Computed values

transition-state theory on optB88-vdW//r2SCAN+rVV10 gives MoCl5 adsorbed on a full inhibitor layer of octylphosphonic acid (bound by OctPO3H2 + OH* → PC8H18O3* + H2O; 4.1 per nm²), less one molecule per cell, on amorphous SiO$_2$ film surface with an areal OH density of 4.1/nm² (cell footprint 1.45 nm²) (remark: not checked against measurements; one patch of a glass that a learned potential made; the reference layer relaxed to a lower form; the slab has a lower form; with estimated vibrations) an Arrhenius activation energy of molecular desorption at 400 °C of 0.78 eV, a 250 °C rate constant for desorption as the intact molecule, as log10(k/s⁻¹) of 9.0, a 400 °C rate constant for desorption as the intact molecule, as log10(k/s⁻¹) of 10.7 and a 550 °C rate constant for desorption as the intact molecule, as log10(k/s⁻¹) of 11.8.
transition-state theory on optB88-vdW//r2SCAN+rVV10 gives MoF6 adsorbed on (111) face of TiN with a complete NH adlayer in the bulk-continuation nitrogen sites (cell footprint 0.93 nm²) (remark: not checked against measurements; crowded by its periodic images; the adsorbed molecule is an ion) an Arrhenius activation energy of molecular desorption at 250 °C of 1.74 eV, a 150 °C rate constant for desorption as the intact molecule, as log10(k/s⁻¹) of -5.7, a 250 °C rate constant for desorption as the intact molecule, as log10(k/s⁻¹) of -1.7, a 350 °C rate constant for desorption as the intact molecule, as log10(k/s⁻¹) of 1.0 and a 450 °C rate constant for desorption as the intact molecule, as log10(k/s⁻¹) of 2.9.
transition-state theory on HSE06-D3(BJ)//r2SCAN+rVV10 gives tricarbonyl(trimethylenemethane)ruthenium adsorbed on a full inhibitor layer of butanethiol (bound by BuSH → C4H9S* + H*; 0.8 per nm²) on adsorbate-free amorphous HfO$_2$ (cell footprint 1.19 nm²) (remark: not checked against measurements; one patch of a glass that a learned potential made; with estimated vibrations) an Arrhenius activation energy of molecular desorption at 250 °C of 1.19 eV, a 150 °C rate constant for desorption as the intact molecule, as log10(k/s⁻¹) of 2.9, a 250 °C rate constant for desorption as the intact molecule, as log10(k/s⁻¹) of 5.6 and a 350 °C rate constant for desorption as the intact molecule, as log10(k/s⁻¹) of 7.4.
transition-state theory on optB88-vdW//r2SCAN+rVV10 predicts that H2O adsorbed on a full inhibitor layer of ethanethiol (bound by EtSH → C2H5S* + ½ H2; 6.1 per nm²) on bare W(110) (1.48 nm² cell) (remark: r2SCAN+rVV10 missed its lab check on layers' densities and losses) has an Arrhenius activation energy of molecular desorption at 250 °C of 0.02 eV, a 150 °C rate constant for desorption as the intact molecule, as log10(k/s⁻¹) of 12.4, a 250 °C rate constant for desorption as the intact molecule, as log10(k/s⁻¹) of 12.4, a 350 °C rate constant for desorption as the intact molecule, as log10(k/s⁻¹) of 12.4 and a 450 °C rate constant for desorption as the intact molecule, as log10(k/s⁻¹) of 12.4.
transition-state theory on r2SCAN+rVV10 gives tricarbonyl(trimethylenemethane)ruthenium adsorbed on a full inhibitor layer of butanethiol (bound by BuSH → C4H9S* + H*; 2.5 per nm²) on clean TiC(100) surface (cell footprint 1.21 nm²) (remark: not checked against measurements; with estimated vibrations) an Arrhenius activation energy of molecular desorption at 250 °C of 0.51 eV, a log10 of the pre-exponential factor for molecular desorption in s⁻¹ at 250 °C of 17.6, a 150 °C rate constant for desorption as the intact molecule, as log10(k/s⁻¹) of 11.4 and a 250 °C rate constant for desorption as the intact molecule, as log10(k/s⁻¹) of 12.6.
transition-state theory on HSE06-D3(BJ)//r2SCAN+rVV10 gives H2O adsorbed on a full inhibitor layer of butanethiol (bound by BuSH + OH* → C4H9S* + H2O; 4.1 per nm²) on Mo native oxide, modeled as a-MoO$_3$ with 4.1 OH/nm² (cell footprint 1.46 nm²) (remark: r2SCAN+rVV10 missed its lab check on layers' densities and losses; one patch of a glass that a learned potential made) an Arrhenius activation energy of molecular desorption at 250 °C of 0.66 eV, a 150 °C rate constant for desorption as the intact molecule, as log10(k/s⁻¹) of 7.9, a 250 °C rate constant for desorption as the intact molecule, as log10(k/s⁻¹) of 9.4, a 350 °C rate constant for desorption as the intact molecule, as log10(k/s⁻¹) of 10.4 and a 450 °C rate constant for desorption as the intact molecule, as log10(k/s⁻¹) of 11.1.
transition-state theory on r2SCAN+rVV10 gives bis(ethylcyclopentadienyl)ruthenium adsorbed on a full inhibitor layer of (3-aminopropyl)triethoxysilane (bound by APTES → SiC9H22NO3* + H*; 1.7 per nm²), less one molecule per cell, on a-Si$_3$N$_4$ with 4.3 NH$_2$/nm² and 4.3 NH/nm² (cell footprint 1.16 nm²) (remark: not checked against measurements; one patch of a glass that a learned potential made; the slab has a lower form; with estimated vibrations) an Arrhenius activation energy of molecular desorption at 250 °C of 1.09 eV, a log10 of the pre-exponential factor for molecular desorption in s⁻¹ at 250 °C of 18.2, a 150 °C rate constant for desorption as the intact molecule, as log10(k/s⁻¹) of 5.3, a 250 °C rate constant for desorption as the intact molecule, as log10(k/s⁻¹) of 7.8 and a 350 °C rate constant for desorption as the intact molecule, as log10(k/s⁻¹) of 9.4.
transition-state theory on optB88-vdW//r2SCAN+rVV10 gives tricarbonyl(2,3-dimethylbutadiene)ruthenium adsorbed on silicon (100)-(2×1) surface in which every dimer carries one NH$_2$ group and one hydrogen atom (NH$_2$ always on the same side of the row) (cell footprint 1.18 nm²) (remark: not checked against measurements) an Arrhenius activation energy of molecular desorption at 250 °C of 0.67 eV, a 150 °C rate constant for desorption as the intact molecule, as log10(k/s⁻¹) of 9.9, a 250 °C rate constant for desorption as the intact molecule, as log10(k/s⁻¹) of 11.4, a 350 °C rate constant for desorption as the intact molecule, as log10(k/s⁻¹) of 12.4 and a 450 °C rate constant for desorption as the intact molecule, as log10(k/s⁻¹) of 13.1.
transition-state theory on rev-vdW-DF2//r2SCAN+rVV10 gives HfCl4 adsorbed on a full inhibitor layer of acetic acid (bound by AcOH → C2H3O2* + ½ H2; 5.2 per nm²), less one molecule per cell, on distorted cubic TaN(100), bare (cell footprint 1.54 nm²) (remark: not checked against measurements; its electronic state is in doubt; the ideal slab's distortion is peculiar to this cell; with estimated vibrations) an Arrhenius activation energy of molecular desorption at 250 °C of 2.48 eV, a 150 °C rate constant for desorption as the intact molecule, as log10(k/s⁻¹) of -11.6, a 250 °C rate constant for desorption as the intact molecule, as log10(k/s⁻¹) of -5.9 and a 350 °C rate constant for desorption as the intact molecule, as log10(k/s⁻¹) of -2.1.
transition-state theory on HSE06-D3(BJ)//r2SCAN+rVV10 predicts that tricarbonyl(2,3-dimethylbutadiene)ruthenium adsorbed on hydroxylated rutile SnO$_2$ (110) slab with 4.7 terminal OH/nm² and 4.7 bridging OH/nm² (cell footprint 1.29 nm²) (remark: not checked against measurements; sensitive to the slab's thickness) has an Arrhenius activation energy of molecular desorption at 250 °C of 0.60 eV, a 150 °C rate constant for desorption as the intact molecule, as log10(k/s⁻¹) of 10.5, a 250 °C rate constant for desorption as the intact molecule, as log10(k/s⁻¹) of 11.9 and a 350 °C rate constant for desorption as the intact molecule, as log10(k/s⁻¹) of 12.8.
transition-state theory on HSE06-D3(BJ)//r2SCAN+rVV10 gives HfCl4 adsorbed on a full inhibitor layer of butylphosphonic acid (bound by BuPO3H2 + OH* → PC4H10O3* + H2O; 1.4 per nm²), less one molecule per cell, on a-WO$_3$ surface (4.1 OH nm⁻²) representing the native oxide of tungsten (cell footprint 1.46 nm²) (remark: not checked against measurements; one patch of a glass that a learned potential made; with estimated vibrations) an Arrhenius activation energy of molecular desorption at 250 °C of 1.25 eV, a 150 °C rate constant for desorption as the intact molecule, as log10(k/s⁻¹) of 2.3, a 250 °C rate constant for desorption as the intact molecule, as log10(k/s⁻¹) of 5.2 and a 350 °C rate constant for desorption as the intact molecule, as log10(k/s⁻¹) of 7.1.
transition-state theory on optB88-vdW//r2SCAN+rVV10 gives bis(hexafluoroacetylacetonato)copper adsorbed on Ru(0001) (clean surface) (cell footprint 1.57 nm²) (remark: not checked against measurements; crowded by its periodic images; the adsorbed molecule has a nearly broken bond) an Arrhenius activation energy of molecular desorption at 250 °C of 4.70 eV, a 150 °C rate constant for desorption as the intact molecule, as log10(k/s⁻¹) of -34.3, a 250 °C rate constant for desorption as the intact molecule, as log10(k/s⁻¹) of -23.6, a 350 °C rate constant for desorption as the intact molecule, as log10(k/s⁻¹) of -16.3 and a 450 °C rate constant for desorption as the intact molecule, as log10(k/s⁻¹) of -11.1.